Computed values

crystal; space group; method; mean atomic volume [Å3/atom]
Ti2Mn2CoIrSi2; P-4m2, no. 115; r2SCAN; 12.1
Cs2NpBr4Cl2; C2/m; r2SCAN+U; 36.8
Na2Mn2GeS6; C2/m, no. 12; r2SCAN; 20.1
CaPd3; Pm-3m; r2SCAN; 17.1
Ag5PaS5; C2/m; r2SCAN; 20.5
BaYNiSe3; Cmcm; r2SCAN+rVV10; 25.2
SrPdPtGa2; P4/nmm, no. 129; r2SCAN; 19.8
Na3TlRh2O6; C2/m, no. 12; r2SCAN; 11.7
Cs2PtHg; P-3m1, no. 164; r2SCAN; 40.9
BaAl2TeO6; C2/c, no. 15; r2SCAN; 14.9
Ba2Ag4Zn3Ga; P-4m2; r2SCAN; 23.3
TaMoS4; Pm, no. 6; r2SCAN+rVV10; 18.7